DFT results

hexagonal WO3 [P6/mmm], (11-20) surface, 8.7 Å film | r2SCAN | E_vac − E_CBM 6.14 eV [experiment: WO3 (P21/c): electron affinity = 6.4 eV]